First-principles data

Compound & Space group & Case & Functional & Remark & Total reaction energy per atom removed [eV] \\
\hline
bulk HfF4 & C2/c & etch reaction HfF4(s) + Hhfac(g) → HfF3(hfac)(g) + HF(g) & HSE06-D3(BJ)//r2SCAN+rVV10 & only r2SCAN+rVV10 has a lab check's verdict & 2.27 \\
α-AlF3(11-20) & - & reaction Al* + 3 F* + 2 H2(g) → Al vacancy + AlH2F(g) + 2 HF(g) at a top Al atom (originally bonded to 5 F), 1.39 nm² cell & RPBE//r2SCAN+rVV10 & r2SCAN+rVV10 missed its lab check on which materials etch & 5.32 \\
bare a-Al$_2$O$_3$ & - & reaction Al* + 3 Hacac(g) → Al vacancy holding 3 H + Al(acac)3(g) at a top Al atom (originally bonded to 3 O), cell area 1.11 nm² & rev-vdW-DF2//r2SCAN+rVV10 & r2SCAN+rVV10 missed its lab check on which materials etch; one patch of a glass that a learned potential made & -3.50 \\
fluorinated wurtzite ZnO(10-10), with 11.9 F per nm² & - & reaction Zn* + 2 F* + HCOOH(g) → Zn vacancy + ZnF(HCOO)(g) + HF(g) at a top Zn atom (originally bonded to 4 F and 1 O), 1.34 nm² cell & rev-vdW-DF2//r2SCAN+rVV10 & r2SCAN+rVV10 missed its lab check on which materials etch; the surface is metastable, as it has a lower form & 2.12 \\
bare (010) face of beta-phase Ga$_2$O$_3$ & - & reaction Ga* + 3 HCl(g) + CO(g) → Ga vacancy holding 3 H + GaCl3(CO)(g) at a top Ga atom (originally bonded to 3 O), cell area 1.37 nm² & rev-vdW-DF2//r2SCAN+rVV10 & not checked against measurements; the surface is metastable, as it has a lower form & -4.03 \\
amorphous AlOF & - & reaction Al* + 3 F* + 2 SiCl4(g) → Al vacancy + AlFCl2(g) + 2 SiFCl3(g) at a top Al atom (originally bonded to 4 F and 2 O), in a rebuilt form of the surface, 1.39 nm² cell & r2SCAN+rVV10 & this method missed its lab check on which materials etch; one site of one small amorphous model & 4.94 \\
HfF$_4$(100) with an extra HfF$_4$ formula unit & - & reaction Hf* + 4 F* + 2 CH4(g) → HfF2(CH3)2(g) + 2 HF(g) at the added Hf atom (originally bonded to 6 F), cell area 1.52 nm² & RPBE//r2SCAN+rVV10 & r2SCAN+rVV10 missed its lab check on which materials etch & 4.43 \\
SnF$_4$ bulk & I4/mmm & etch reaction SnF4(s) + 3 Hacac(g) → SnF(acac)3(g) + 3 HF(g) & HSE06-D3(BJ)//r2SCAN+rVV10 & only r2SCAN+rVV10 has a lab check's verdict & 1.56 \\
chlorinated m-HfO$_2$($\bar{1}$11) with 9.2 Cl/nm² & - & reaction Hf* + 4 Cl* + 4 Hacac(g) → Hf vacancy + Hf(acac)4(g) + 4 HCl(g) at a top Hf atom (originally bonded to 4 O and 3 Cl), cell area 1.31 nm² & rev-vdW-DF2//r2SCAN+rVV10 & r2SCAN+rVV10 missed its lab check on which materials etch; includes the strain of a crowded layer; may include a rearrangement of the surface & 0.30 \\
(10$\bar{1}$4) MgCl$_2$ surface & - & reaction Mg* + 2 Cl* + CO(g) → Mg vacancy + MgCl2(CO)(g) at a top Mg atom (originally bonded to 5 Cl), cell area 1.56 nm² & r2SCAN+rVV10 & not checked against measurements & 2.90 \\
fluorinated monoclinic ZrO2(-111), with 18.0 F per nm² & - & reaction Zr* + 4 F* + 3 H2(g) → Zr vacancy + ZrH3F(g) + 3 HF(g) at a top Zr atom (originally bonded to already come out onto the surface, 6.4 Å from its site, and has 6 F), in a rebuilt form of the surface, 1.33 nm² cell & RPBE//r2SCAN+rVV10 & r2SCAN+rVV10 missed its lab check on which materials etch; the surface has many rebuilt forms, and lower ones may exist; the surface is metastable, as it has a lower form & 7.58 \\
bulk Co & P63/mmc & etch reaction Co(s) + Hacac(g) → Co(acac)(g) + 0.5 H2(g) & rev-vdW-DF2//r2SCAN+rVV10 & only r2SCAN+rVV10 has a lab check's verdict; its electronic state is in doubt & 3.15 \\
fivefold-coordinated site on ScF$_3$(100) & - & reaction Sc* + 3 F* + 2 Al(CH3)3(g) → Sc vacancy + ScF(CH3)2(g) + 2 AlF(CH3)2(g) at a top Sc atom (originally bonded to 5 F), cell area 1.62 nm² & ωB97M-V//r2SCAN+rVV10 & r2SCAN+rVV10 missed its lab check on which materials etch; the vacancy's form may be peculiar to r2SCAN+rVV10 & 6.44 \\
bare bixbyite Y$_2$O$_3$(111) surface & - & reaction Y* + 3 HCl(g) + CO(g) → Y vacancy holding 3 H + YCl3(CO)(g) at a top Y atom (originally bonded to 5 O), cell area 1.94 nm² & HSE06-D3(BJ)//r2SCAN+rVV10 & not checked against measurements & -0.79 \\
(0001) LaF$_3$ surface & - & reaction La* + 3 F* + Hacnac(g) → La vacancy + LaF2(acnac)(g) + HF(g) (acnac = 4-iminopent-2-en-2-olate) at a top La atom (originally bonded to 9 F), cell area 1.33 nm² & r2SCAN+rVV10 & this method missed its lab check on which materials etch & 6.32 \\
NiCl$_2$ bulk & R-3m & etch reaction NiCl2(s) + Hdmae(g) → NiCl(dmae)(g) + HCl(g) (dmae = 2-dimethylaminoethoxide) & rev-vdW-DF2//r2SCAN+rVV10 & only r2SCAN+rVV10 has a lab check's verdict & 1.74 \\